First-principles data

We ran HSE on a neutral O vacancy (next to 1 As) in Y2MnAsO8 (space group I-4m2) (36-atom cell) and found that its average outward breathing displacement of the defect's nearest neighbours is -0.227 Å and its maximum host-atom displacement is 0.279 Å.
When the (11-20) surface of Zr4CuC2N (space group R-3m) (6.6 Å film) is calculated with HISS, the calculated band gap is 0.00 eV.
When a two-dimensional (2D) nanosheet of WMo2S5Te (space group No. 8) (1L nanosheet) is calculated with HSE12s, the calculated minimum direct band gap is 1.938 eV.
We ran GGA-PBEsol on Na2WO4 (space group R-3) and found that its E_form is -2.14 eV per atom. As measured, Na2WO4 (cubic, Fd-3m) has a formation enthalpy of -1541.8 kJ/mol, or -2.2828 eV/atom (298 K).